Calculated properties

Crystal & System & Theory & Remark & Result \\
\hline
vacancy-compensated Mg-doped Pca2₁ HfO$_2$, Mg on 3.12% of cation sites and vacancies on 1.56% of O sites & (001) film with ε$_{xx}$ = ε$_{yy}$ = -3% in the film plane, one Hf$_{31}$MgO$_{63}$ SQS supercell, homogeneous reversal via space group Pbcm, O atoms traversing the cation planes & r²SCAN+rVV10 & not checked against measurements & ΔE$_{sw}$ (switching barrier) 113.7 meV per formula unit; ΔE(reversed − initial), same dopant site occupancy -0.1 meV per formula unit; P$_{sp}$ (half the switching charge along c) 65.3 μC/cm² \\
wurtzite AlN with Be on 4.17% of the cation sites and Hf on 4.17% of the cation sites & stress-free, one quasi-random Al44Be2Hf2N48 cell, lowest unconstrained path found for polarization reversal in 48 formula units & HSE06 on r²SCAN+rVV10 geometries & not checked against measurements & ΔE$_{sw}$ (switching barrier) 80.2 meV per formula unit \\
polar orthorhombic (Pca21) HfO2 with Bi on 6.25% of the cation sites and compensating vacancies on 1.56% of the O sites & stress-free, one quasi-random Hf30Bi2O63 cell, uniform polarization reversal with oxygen crossing the cation planes, through Pbcm & PBEsol & not checked against measurements & ΔE$_{sw}$ (switching barrier) 158.5 meV per formula unit; ΔE(reversed − initial), same dopant site occupancy 1.7 meV per formula unit; P$_{sp}$ (half the switching charge along c) 67.4 μC/cm² \\
cation-codoped polar orthorhombic Hf$_{0.5}$Zr$_{0.5}$O$_2$ containing Ga (3.12% of cation sites) and Ta (3.12% of cation sites) & stress-free, one SQS (Hf$_{15}$Zr$_{15}$GaTaO$_{64}$), homogeneous switching, polar layers become spacers and spacers become polar & r²SCAN & not checked against measurements; another path to the same state is lower & ΔE$_{sw}$ (switching barrier) 48.6 meV per formula unit \\
Hf$_{0.5}$Zr$_{0.5}$O$_2$, polar orthorhombic phase (Pca21) & zero pressure, single Hf$_{16}$Zr$_{16}$O$_{64}$ SQS realization, uniform (no nucleation or domain walls) switching via Pbcm with through-plane O displacement past the cations & r²SCAN+rVV10 & not checked against measurements & ΔE$_{sw}$ (switching barrier) 148.2 meV per formula unit; P$_{sp}$ (half the switching charge along c) 67.3 μC/cm² \\
W-substituted orthorhombic Pca2_1 Hf$_{0.5}$Zr$_{0.5}$O$_2$ (W on 6.25% of cation sites) compensated by vacancies on 3.12% of cation sites & stress-free, one SQS (Zr$_{15}$Hf$_{14}$W$_2$O$_{64}$), homogeneous switching, polar layers become spacers and spacers become polar & PBEsol & not checked against measurements; another path to the same state is lower & ΔE$_{sw}$ (switching barrier) 87.0 meV per formula unit \\
vacancy-compensated Y-doped Pca2₁ ZrO$_2$, Y on 6.25% of cation sites and vacancies on 1.56% of O sites & ε = -1% (biaxial), (111) film, Zr$_{30}$Y$_2$O$_{63}$ SQS supercell, uniform P reversal along the tetragonal-mediated path & HSE06 on r²SCAN+rVV10 geometries & not checked against measurements & ΔE$_{sw}$ (switching barrier) 31.0 meV per formula unit \\
wurtzite GaN alloyed with Be at 8.33% of the metal sites and O at 8.33% of the non-metal sites & zero stress, one Ga$_{44}$Be$_4$N$_{44}$O$_4$ SQS supercell, coherent switching path through the planar layered-hexagonal structure & HSE06 on r²SCAN+rVV10 geometries & not checked against measurements & ΔE$_{sw}$ (switching barrier) 436.9 meV per formula unit \\
w-AlN:In with In at 8.33% of cation sites & (0001) epitaxial film, +1% biaxial strain, alloy modeled by one Al$_{44}$In$_4$N$_{48}$ SQS, polarization reversal of 48 formula units along the lowest path found without constraints & LDA & not checked against measurements & ΔE$_{sw}$ (switching barrier) 90.8 meV per formula unit \\
w-AlN:La with La at 16.7% of cation sites & (0001) epitaxial film, -2% biaxial strain, alloy modeled by one Al$_{40}$La$_8$N$_{48}$ SQS, polarization reversal of 48 formula units along the lowest path found without constraints & LDA & not checked against measurements & ΔE$_{sw}$ (switching barrier) 46.7 meV per formula unit \\
polar orthorhombic (Pca21) Hf0.5Zr0.5O2 with Y on 6.25% of the cation sites and compensating vacancies on 1.56% of the O sites & (001) film at -3% biaxial strain, one quasi-random Hf15Zr15Y2O63 cell, uniform polarization reversal with oxygen crossing the cation planes, through Pbcm & HSE06 on r²SCAN+rVV10 geometries & not checked against measurements & ΔE$_{sw}$ (switching barrier) 135.4 meV per formula unit \\
polar orthorhombic (Pca21) ZrO$_2$ with Ge on 9.38% of the cation sites & unstressed, one Zr$_{29}$Ge$_3$O$_{64}$ SQS, +P to −P along the lowest unconstrained path located, 32 f.u. switched & LDA & not checked against measurements; the polar phase is strongly distorted; the path passes a structure below both polar states & ΔE$_{sw}$ (switching barrier) 1.6 meV per formula unit \\
vacancy-compensated Gd-doped Pca2₁ ZrO$_2$, Gd on 6.25% of cation sites and vacancies on 1.56% of O sites & (111) epitaxial film, +1% biaxial strain, alloy modeled by one Zr$_{30}$Gd$_2$O$_{63}$ SQS, polarization reversal of 32 formula units along the lowest path found without constraints & LDA & not checked against measurements & ΔE$_{sw}$ (switching barrier) 10.9 meV per formula unit \\
w-GaN:Sc with Sc at 50% of cation sites & (0001) epitaxial film, +2% biaxial strain, alloy modeled by one Ga$_{24}$Sc$_{24}$N$_{48}$ SQS, polarization reversal of 48 formula units along the lowest path found without constraints & LDA & not checked against measurements & ΔE$_{sw}$ (switching barrier) 35.7 meV per formula unit \\
polar orthorhombic (Pca21) ZrO$_2$ with Ge on 6.25% of the cation sites & ε = +1% (biaxial), (001) film, Zr$_{30}$Ge$_2$O$_{64}$ SQS supercell, uniform P reversal along the tetragonal-mediated path & LDA & not checked against measurements; the tetragonal structure is distorted & ΔE$_{sw}$ (switching barrier) 22.3 meV per formula unit; ΔE(reversed − initial), same dopant site occupancy 9.5 meV per formula unit; P$_{sp}$ (half the switching charge along c) 44.3 μC/cm² \\
polar orthorhombic (Pca21) HfO2 with Ba on 3.12% of the cation sites and compensating vacancies on 1.56% of the O sites & (111) film at +2% biaxial strain, one quasi-random Hf31BaO63 cell, uniform polarization reversal through the tetragonal structure & LDA & not checked against measurements; the tetragonal structure is no minimum here, so the path may pass by others & ΔE$_{sw}$ (switching barrier) 53.4 meV per formula unit; ΔE(reversed − initial), same dopant site occupancy 32.9 meV per formula unit; P$_{sp}$ (half the switching charge along c) 46.2 μC/cm² \\
wurtzite Al0.67Sc0.33N with In on 2.08% of the cation sites & stress-free, one quasi-random Al31Sc16InN48 cell, lowest unconstrained path found for polarization reversal in 48 formula units & HSE06 on r²SCAN+rVV10 geometries & not checked against measurements & ΔE$_{sw}$ (switching barrier) 66.3 meV per formula unit \\
polar orthorhombic (Pca21) Hf$_{0.5}$Zr$_{0.5}$O$_2$ with Ce on 6.25% of the cation sites & (001) film with ε$_{xx}$ = ε$_{yy}$ = -3% in the film plane, one Hf$_{15}$Zr$_{15}$Ce$_2$O$_{64}$ SQS supercell, homogeneous reversal via space group Pbcm, O atoms traversing the cation planes & PBEsol & not checked against measurements & ΔE$_{sw}$ (switching barrier) 107.3 meV per formula unit; ΔE(reversed − initial), same dopant site occupancy -0.4 meV per formula unit; P$_{sp}$ (half the switching charge along c) 67.6 μC/cm² \\
polar orthorhombic (Pca21) HfO$_2$ with Ti on 6.25% of the cation sites & (111) film with ε$_{xx}$ = ε$_{yy}$ = +3% in the film plane, one Hf$_{30}$Ti$_2$O$_{64}$ SQS supercell, homogeneous reversal, former spacer layers carrying the polarization afterwards and former polar layers acting as spacers & r²SCAN+rVV10 & not checked against measurements & ΔE$_{sw}$ (switching barrier) 26.3 meV per formula unit; ΔE(reversed − initial), same dopant site occupancy 0.0 meV per formula unit; P$_{sp}$ (half the switching charge along c) 38.9 μC/cm²; out-of-plane spontaneous polarization 22.0 μC/cm² \\
polar orthorhombic (Pca21) HfO2 with Te on 6.25% of the cation sites & stress-free, one quasi-random Hf30Te2O64 cell, lowest unconstrained path found for polarization reversal in 32 formula units & r²SCAN & not checked against measurements & ΔE$_{sw}$ (switching barrier) 58.5 meV per formula unit \\
Pca21-phase Hf$_{0.5}$Zr$_{0.5}$O$_2$ with silicon on 3.12% of its cation sites and charge-uncompensated vacancies on 1.56% of its O sites & stress-free, one SQS (Zr$_{16}$Hf$_{15}$SiO$_{63}$), homogeneous switching, polar layers become spacers and spacers become polar & r²SCAN & not checked against measurements & ΔE$_{sw}$ (switching barrier) 74.1 meV per formula unit; ΔE(reversed − initial), same dopant site occupancy 6.1 meV per formula unit; P$_{sp}$ (half the switching charge along c) 48.5 μC/cm² \\
wurtzite AlN with Ga on 16.7% of the cation sites & stress-free, one quasi-random Al40Ga8N48 cell, lowest unconstrained path found for polarization reversal in 48 formula units & r²SCAN & not checked against measurements & ΔE$_{sw}$ (switching barrier) 93.3 meV per formula unit \\
cation-codoped polar orthorhombic Hf$_{0.5}$Zr$_{0.5}$O$_2$ containing Ga (6.25% of cation sites) and Ta (6.25% of cation sites) & zero pressure, single Hf$_{14}$Zr$_{14}$Ga$_2$Ta$_2$O$_{64}$ SQS realization, uniform (no nucleation or domain walls) switching via Pbcm with through-plane O displacement past the cations & LDA & not checked against measurements & ΔE$_{sw}$ (switching barrier) 138.6 meV per formula unit; ΔE(reversed − initial), same dopant site occupancy 2.8 meV per formula unit; P$_{sp}$ (half the switching charge along c) 71.1 μC/cm² \\
wurtzite GaN with Zn on 8.33% of the cation sites and Nb on 4.17% of the cation sites & stress-free, one quasi-random Ga42Zn4Nb2N48 cell, lowest unconstrained path found for polarization reversal in 48 formula units & PBEsol & not checked against measurements & ΔE$_{sw}$ (switching barrier) 106.5 meV per formula unit \\
polar orthorhombic (Pca21) Hf0.5Zr0.5O2 with B on 12.5% of the cation sites and compensating vacancies on 3.12% of the O sites & stress-free, one quasi-random Hf14Zr14B4O62 cell, uniform polarization reversal with oxygen crossing the cation planes, through Pbcm & r²SCAN & not checked against measurements & ΔE$_{sw}$ (switching barrier) 228.7 meV per formula unit; ΔE(reversed − initial), same dopant site occupancy -6.8 meV per formula unit; P$_{sp}$ (half the switching charge along c) 79.8 μC/cm² \\
w-AlN:Lu with Lu at 25% of cation sites & unstressed, one Al$_{36}$Lu$_{12}$N$_{48}$ SQS, +P to −P along the lowest unconstrained path located, 48 f.u. switched & r²SCAN & not checked against measurements & ΔE$_{sw}$ (switching barrier) 68.0 meV per formula unit \\
polar o-phase (Pca21) Hf$_{0.25}$Zr$_{0.75}$O$_2$ containing uncompensated O vacancies at a site concentration of 4.69% & unstressed, one Zr$_{24}$Hf$_8$O$_{61}$ SQS, +P to −P along the lowest unconstrained path located, 32 f.u. switched & r²SCAN+rVV10 & not checked against measurements; the saddle didn't fully converge; the saddle is unconfirmed; a path that begins at a vacancy wasn't tried & ΔE$_{sw}$ (switching barrier) 47.2 meV per formula unit \\
polar orthorhombic (Pca21) HfO2 with Co on 6.25% of the cation sites and compensating vacancies on 3.12% of the O sites & stress-free, one quasi-random Hf30Co2O62 cell, uniform polarization reversal with oxygen crossing the cation planes, through Pbcm & LDA & not checked against measurements & ΔE$_{sw}$ (switching barrier) 142.1 meV per formula unit; ΔE(reversed − initial), same dopant site occupancy 0.1 meV per formula unit; P$_{sp}$ (half the switching charge along c) 65.5 μC/cm² \\
w-Al$_{0.83}$Sc$_{0.17}$N:La with La at 8.33% of cation sites & zero stress, one Al$_{36}$Sc$_8$La$_4$N$_{48}$ SQS supercell, coherent switching path through the planar layered-hexagonal structure & r²SCAN & not checked against measurements & ΔE$_{sw}$ (switching barrier) 218.3 meV per formula unit; ΔE(reversed − initial), same dopant site occupancy 6.3 meV per formula unit; P$_{sp}$ (half the switching charge along c) 116.2 μC/cm² \\
La-doped ferroelectric HfO$_2$ (Pca21, 6.25% cation substitution, 1.56% of O sites vacant for charge compensation) with dopants filling adjacent (001) cation planes one after another & shift-across path via Pbcm (O crosses the cation planes), homogeneous reversal, Hf$_{30}$La$_2$O$_{63}$ cell, zero stress & r²SCAN+rVV10 & not checked against measurements & ΔE$_{sw}$ (switching barrier) 142.1 meV per formula unit; ΔE(reversed − initial), same dopant site occupancy -0.1 meV per formula unit; P$_{sp}$ (half the switching charge along c) 63.5 μC/cm² \\
polar orthorhombic (Pca21) HfO$_2$ with Nb on 3.12% of the cation sites and N on 1.56% of the anion sites & stress-free, one SQS (Hf$_{31}$NbO$_{63}$N), homogeneous switching, polar layers become spacers and spacers become polar & PBEsol & not checked against measurements; another path to the same state is lower & ΔE$_{sw}$ (switching barrier) 86.4 meV per formula unit \\
vacancy-compensated Al-doped Pca2₁ Hf$_{0.5}$Zr$_{0.5}$O$_2$, Al on 6.25% of cation sites and vacancies on 1.56% of O sites & (001) film with ε$_{xx}$ = ε$_{yy}$ = -3% in the film plane, one Hf$_{15}$Zr$_{15}$Al$_2$O$_{63}$ SQS supercell, homogeneous reversal via space group Pbcm, O atoms traversing the cation planes & r²SCAN+rVV10 & not checked against measurements & ΔE$_{sw}$ (switching barrier) 101.6 meV per formula unit; ΔE(reversed − initial), same dopant site occupancy 15.4 meV per formula unit; P$_{sp}$ (half the switching charge along c) 70.4 μC/cm² \\